Zn5Al7 (Pmm2, #25) by r2SCAN → Fermi-level DOS projected onto Zn 3d orbitals (per eV per Zn atom) 0.014, Fermi-level DOS projected onto Al 3p orbitals (per eV per Al atom) 0.27
Pd5CuAg4 (P4/mmm, #123) by r2SCAN → V/N 15.4 Å^3/atom